First-principles data

| Compound | Symmetry | System | Theory | Mean electron effective mass [electron masses] |
|---|---|---|---|---|
| monoclinic In3Ga2AlP6 | #8 | +2% [100] uniaxial strain | PBEsol+D3(BJ) | 0.09 |